Calculated properties

Crystal, Space group, Case, Method, Remark, Result
RuCuAl4, -, "slab cut parallel to the (100) plane, thickness ≈ 12 Å, Ga substituted for the outermost Al", DFT-r2SCAN, -, work function 4.38 eV
ordered Hf0.5Ti0.5S0.25Se1.75, "P3m1, trigonal", "neutral S-on-Se antisite defect (S_Se) (site 5 of 7), supercell size: 36 atoms", rVV10, -, "near-Fermi-level density of states (DOS, window half-width ≈ 0.4 eV) 0.292 states/eV per atom"
Sr3GeO, "Imma, orthorhombic", "neutral O self-interstitial (O_i), supercell size: 30 atoms", HISS+SOC, -, calculated width of the largest electronic gap close to EF 0.985 eV; calculated highest occupied to lowest unoccupied eigenvalue gap 0.985 eV
Hg7STe6, "I-4m2, tetragonal", "neutral Hg-on-Te antisite defect (Hg_Te) (site 3 of 3), supercell size: 28 atoms", SCAN+rVV10, "doubtful: the moment doesn't fit the electron count, so bands are partly filled on this k-mesh", net spin magnetic moment per cell 0.884 μ_B; largest atomic spin magnetic moment 0.043 μ_B
CaO2, "Immm, orthorhombic", "(001)-oriented surface, film 6.8 angstroms in thickness", PET-OMat-S (machine-learned potential), -, E_surf 0.70 J m-2
V7Mo2, "C2/m, monoclinic", "(100)-oriented surface, film 9.0 angstroms in thickness", DFT-r2SCAN, -, "near-Fermi-level density of states (DOS, window half-width ≈ 0.2 eV) 1.092 states/eV per atom"
GaGe2Sb, "I-42d, tetragonal", -, DFT-HSE06, -, formation energy per atom -0.01 eV per atom
AlB2P2As, Cmc21, "neutral As vacancy, 72-atom cell", DFT-r2SCAN, -, calculated highest occupied to lowest unoccupied eigenvalue gap 0.000 eV
Co7B3, "P6_3mc, hexagonal", "Mn at the Co position (Mn_Co) (site 1 of 3), substituted fraction x = 1/28", DFT-HSE06, doubtful: the cell isn't fully relaxed, substitution energy 0.16 eV
Y2PdGa, "P2_1/m, monoclinic", -, DFT-PBEsol, -, "near-Fermi-level density of states (DOS, window half-width ≈ 0.4 eV) 0.679 states/eV per atom"
WTiMo2Te8, "P1, triclinic", -, r2SCAN+rVV10, -, unit-cell parameter a 3.575 angstrom; length of lattice vector b 6.232 angstrom; lattice constant c 14.47 angstrom
MgScZr, "P4/nmm, tetragonal", "neutral O interstitial (O_i), 24-atom host supercell, chemical potentials taken from the elemental phases", DFT-HSE06, doubtful: it includes the strain energy of another functional's geometry, defect formation enthalpy ΔHf -5.67 eV